First-principles data

With r²SCAN, we obtain for SiSn (P63mc) (remark: doubtful: it includes the strain energy of another functional's geometry) an energy relative to the Pm structure of -10.26 meV/atom.